First-principles data

## orthorhombic molybdenum hemicarbide (Pbcn), V_C–Cl complex
PBEsol on rescaled r²SCAN geometries results
remark: not checked against measurements; the lowest interstitial has a host atom off its site, which may take a high barrier to reach; in the undisturbed crystal it would dissolve less, bind to vacancies more strongly and perhaps move faster
base-10 logarithm of the number of vacancies per host atom needed to bind half of the chlorine atoms at 100 °C: -21.9
base-10 logarithm of the number of vacancies per host atom needed to bind half of the chlorine atoms at 400 °C: -12.2
base-10 logarithm of the number of vacancies per host atom needed to bind half of the chlorine atoms at 800 °C: -7.8

## hexagonal carborundum (P6_3mc), B interstitial at the Si-core 30° basal Shockley partial dislocation, 4H polytype, Burgers vector 1/3⟨1-100⟩, line along ⟨11-20⟩, glide plane (0001), core structure: glide set, with its core atoms paired along the line, one defect per 12.3 Å of line
HSE06 on r²SCAN geometries results
remark: not checked against measurements
bulk defect level (+1/-1) above E_v: 2.61 eV

## monoclinic ZrO2 (P21/c), Si on Zr's site next to Ta on Zr's site, charge +1, atom: Ta with 7 O at 1.95 to 2.24 Å, part of the defect
PBEsol ΔSCF on r²SCAN geometries results
remark: such values missed their lab check, which had only other elements; the frozen core may make Ta's shifts 10 to 20% too large
Ta 4f XPS chemical shift vs. Ta on the Zr site (q = +1): -0.34 eV

## amorphous Ga-Zn mixed oxide with a molar Ga-to-Zn ratio of 1:2, O atom (bonded to 1 Ga and 2 Zn at 1.81 to 2.00 Å), undefected host, quenched structure no. 5
r²SCAN results
remark: such values missed their lab check; a learned potential made the glass; the sign means little, as η is near 1
¹⁷O quadrupole coupling C_Q (eQV_zz/h): 4.82 MHz
quadrupolar asymmetry: 1

## adsorbed cyclic CH2CH2CH2CH2CHCH on the Ti5Si3(0001) surface exposing both Si and Ti
RPBE//rev-vdW-DF2 results
remark: the same calculation in rev-vdW-DF2 missed its lab check; the program warned about an electronic state
adsorption energy E_ads (negative = bound): -0.32 eV
formation energy w.r.t. CH4(g) + H2(g): 5.70 eV

## interfacial diffusion of N at the Mo(110)/TaN(0001) coincidence interface with Ta-terminated WC-type TaN, commensurate 15:14 interface supercell, rotated 0.4°, TaN strained 1.4%/-0.7%
RPBE results
remark: the same calculation in r2SCAN missed its lab check; an idealized interface
relative energy of substitutional N, referenced to the most stable N state there: 2.31 eV
energy penalty for interstitial occupancy by N relative to its most stable state there: 0.00 eV

## WSi2 (I4/mmm), Pd migration by the vacancy mechanism, on Si's site, paired with a vacancy of Si
RPBE on r²SCAN geometries results
remark: the same calculation in r2SCAN missed its lab check; may not be converged with the cell's size
extrinsic diffusion activation energy (fixed vacancy concentration): 0.74 eV

## cubic titanium(III) nitride (Fm-3m), Rh impurity, rich limits from the elemental reference phases or the onset of spontaneous vacancy formation, neglecting secondary compound phases
RPBE on r²SCAN geometries results
remark: the same calculation in r2SCAN missed its lab check
equilibrium activation energy for diffusion by the Ti vacancy mechanism, relative to its most stable site (Ti-rich limit): 4.64 eV
equilibrium activation energy for diffusion by the N vacancy mechanism, relative to its most stable site (Ti-rich limit): 2.94 eV
equilibrium activation energy for diffusion by the Ti vacancy mechanism, relative to its most stable site (N-rich limit): 2.26 eV
equilibrium activation energy for diffusion by the N vacancy mechanism, relative to its most stable site (N-rich limit): 7.62 eV

## cristobalite-like germanium(IV) selenide (I-42d), Ta interstitial (Ta_i), under the most favourable growth conditions for the dopant, Δμ_Ta = -1.97 eV relative to the elemental phase
r²SCAN+rVV10 with HSE06 band edges results
remark: a lower state may be missing; the defect may not keep this charge in a larger cell; an unsure finite-size correction; not checked against measurements
ΔE_f(q = +4) with the Fermi energy at the VBM: 1.25 eV
ΔE_f(q = -5) with the Fermi energy at the VBM: 13.73 eV

## α-cristobalite SiO2(101) with 4.9 F per nm², N atom (bonded to 2 H and N) of intact adsorbed N2H4, coverage 0.61 per nm²
HSE06 ΔSCF on r²SCAN+rVV10 geometries results
remark: not checked against measurements
N 1s core-level shift (CLS) from the line of N with bonds to 2 H and to N in gas-phase N2H4: 1.26 eV

## amorphous SiO2 on amorphous InGaZnO4, O atom (bonded to 1 N at 1.47 Å, 1 Ga at 1.93 Å and 1 In at 2.25 Å; bonded to the added N; 1.6 Å into the amorphous InGaZnO4 from the interface) at an O vacancy with added N (charge +1; 0.3 Å into the amorphous InGaZnO4 from the interface) in a stack
PBEsol ΔSCF on HSE06 geometries results
remark: atoms' shifts narrowly missed their lab check; one small model of the interface; includes a wider rearrangement of the stack
O 1s chemical shift relative to the same atom in the absence of the defect: 1.72 eV
initial-state O 1s binding energy shift relative to the same atom in the defect-free structure: 1.46 eV
contribution of final-state screening to the oxygen 1s XPS shift compared with the same atom without the defect: 0.26 eV

## intermediate in the aqueous oxidation of the Si-H bond of SiH2(GeH3)-H (a cluster model of SiGe) by ClO⁻, 3 further explicit waters, etchant at 1 mol/L, multistep oxidation; at this point: adduct
ωB97M-V/SMD//B3LYP-D4 results
WBI(Si–H_leaving): 0.84
IAO charge on the central Si atom: 0.50 e
leaving H atom charge (IAO): -0.24 e
WBI(Si–O, new bond): 0.21

## wurtzite AlN (P63mc), Zn on Al's site, charge 0, spin 1/2, about C3v symmetry, nucleus: Al with 4 N at 1.89 to 1.90 Å, 4.91 Å from the atom with the most spin, mean of 3 alike
r²SCAN on HSE06 geometries results
remark: the isotropic part lacks core polarization
²⁷Al isotropic hyperfine coupling constant: 0.90 MHz
b(²⁷Al) = (A_∥ − A_iso)/2: 1.16 MHz

## zinc telluride, Co atom occupying a Zn lattice site (Co_Zn), N↑ − N↓ equivalent to 3 μB at q = 0 and 2 μB at q = -1
HSE06 + one-dimensional multiphonon theory results
remark: from an extrapolated curve; other routes probably dominate; such values missed their lab check badly, and real capture can be far faster
σ_n(T = 300 K) for direct multiphonon capture of an electron at a defect of charge 0: 1.1e-20 cm²
σ_n(T = 150 K) for direct multiphonon capture of an electron at a defect of charge 0: 1.6e-23 cm²
σ_n(T = 450 K) for direct multiphonon capture of an electron at a defect of charge 0: 3.1e-19 cm²
electron trapping coefficient at 300 K via direct multiphonon emission, trap charge state 0 prior to capture: 3.7e-13 cm³/s
activation energy of the electron capture cross-section near 300 K, charge state 0: 0.24 eV

## amorphous In-Zn oxide (In:Zn = 2:1), O atom (bonded to 2 In and 2 Zn; 3.85 Å from the defect) at an O vacancy with one H 3.8 Å away (charge -1; as H on metal; the missing O was bonded to 3 In and 1 Zn; the metals nearest to the vacant site are Zn at 1.8 Å, In at 1.8 Å, In at 2.2 Å, Zn at 2.9 Å and In at 3.2 Å)
LAK on r²SCAN geometries results
remark: such values missed their lab check; a learned potential made the glass; it may ionize in a larger cell; metals trap two of the electrons, and in HSE06 such forms are almost never as stable as charge +1
¹⁷O quadrupole coupling C_Q (eQV_zz/h): 2.07 MHz

## diffusion of the pair of substitutional Al and a vacancy on Si sites along the (011) twin boundary in MnP-type NiSi
GGA-PBEsol results
remark: not checked against measurements
migration activation energy E_a,m parallel to [100]: 1.35 eV
migration activation energy E_a,m parallel to [01-1]: 1.35 eV
lowest-direction migration energy relative to bulk: -0.18 eV
migration barrier in the easiest direction minus the bulk's, plus the segregation energy: -0.49 eV

## heavily doped ZnSe (F-43m) with 3.12% substitution of Se by I ([I] = 6.9×10²⁰ cm⁻³), neutral dopants on a regular lattice, r2SCAN cell of the dopant-free crystal, SOC off
LAK on r²SCAN geometries results
remark: not checked against measurements
n/N_D: 1

## single antimony atom in place of Si in the top plane of the Mo/Si-terminated tetragonal MoSi2 (110) surface, Sb does not stay on-site when relaxed
r²SCAN+rVV10 on rescaled rev-vdW-DF2 geometries results
remark: the same calculation in rev-vdW-DF2 missed its lab check on pure metals
ΔE for host + SbH3(g) → host with Sb in place of one Si + 3/2 H2(g) + Si(s): -1.52 eV
impurity segregation energy, E(this site) − E(same site type 4.5 Å deep): -2.33 eV

## amorphous In-Zn oxide (In:Zn = 1:3), O atom (bonded to 4 Zn; 3.91 Å from the defect) at interstitial H (charge +1; as a hydroxyl; nearest metals Zn at 2.3 Å, Zn at 2.4 Å, Zn at 2.5 Å, Zn at 2.8 Å and In at 3.3 Å)
r²SCAN results
remark: not checked against measurements; a learned potential made the glass; includes a lasting rearrangement of the glass; without the cell's charged background, about 0.2 eV higher per unit of positive charge; with the core hole its sign may differ
initial-state oxygen 1s core-electron binding energy minus its mean value in the film without defects: -0.18 eV
defect-induced initial-state shift in the O 1s binding energy of the same atom: -0.03 eV

## amorphous In-Zn oxide (In:Zn = 5:1), O atom (bonded to 3 In; to 4 In without the defect; 3.67 Å from the defect) at interstitial H (charge -1; as a hydroxyl; nearest metals In at 2.5 Å, In at 2.5 Å, In at 2.6 Å, In at 2.9 Å and In at 2.9 Å)
LAK on r²SCAN geometries results
remark: such values missed their lab check; a learned potential made the glass; the structure isn't a minimum in HSE06; it may ionize in a larger cell; metals trap two of the electrons, and in HSE06 such forms are almost never as stable as charge +1; includes a lasting rearrangement of the glass
¹⁷O quadrupole coupling C_Q (eQV_zz/h): 3.16 MHz

## underdense amorphous InGaZnO4 of density 4.75 g/cm³, O atom (bonded to 2 In and 2 Zn; 2.48 Å from the defect) at an O vacancy holding two H (charge 0; as two H on metals; the missing O was bonded to 1 In and 3 Zn; nearest metals Zn at 1.8 Å, In at 1.9 Å, Zn at 2.0 Å, Zn at 3.2 Å and Zn at 3.2 Å)
r²SCAN results
remark: not checked against measurements; a learned potential made the glass; includes a lasting rearrangement of the glass; with the core hole its sign may differ
initial-state oxygen 1s core-electron binding energy minus its mean value in the film without defects: 0.12 eV
defect-induced initial-state shift in the O 1s binding energy of the same atom: 0.33 eV

## ZrO2-on-SiO2 dielectric stack on the (001) surface of silicon, O atom (bonded to 2 Si at 1.65 to 1.66 Å with an angle of 140°; 2.6 Å from the defect's centre; 2.9 Å into the amorphous SiO2 from the Si/SiO2 interface at the channel's upper face) at an O vacancy (charge 0; 2.2 Å into the amorphous SiO2 from the Si/SiO2 interface at the channel's upper face) in a stack
r²SCAN ΔSCF on HSE06 geometries results
remark: atoms' shifts narrowly missed their lab check; one small model of the interface
O 1s chemical shift relative to the same atom in the absence of the defect: -0.39 eV

## amorphous In-Ga-Zn-O (In:Ga:Zn = 2:3:1), O atom (bonded to 2 In and 2 Ga; 3.55 Å from the defect) at an O vacancy (charge +2; the missing O was bonded to 1 In, 2 Ga and 1 Zn; nearest metals In at 2.0 Å, Ga at 2.0 Å, Zn at 2.2 Å, Ga at 2.4 Å and Ga at 3.4 Å)
r²SCAN results
remark: such values missed their lab check; a learned potential made the glass; includes a lasting rearrangement of the glass
¹⁷O quadrupole coupling C_Q (eQV_zz/h): 2.01 MHz
quadrupolar asymmetry: 0.80

## Wulff shape of hexagonal (P-3m1) La2O3, bare, built from the faces (0001), (01-11), (10-10), (10-11), (11-20)
r²SCAN+rVV10 results
remark: not checked against measurements
proportion of the surface exposed as (0001) faces: 15 %
proportion of the surface exposed as (10-10) faces: 0.0 %
proportion of the surface exposed as (01-11) faces: 84 %
proportion of the surface exposed as (10-11) faces: 0.0 %
proportion of the surface exposed as (11-20) faces: 0.0 %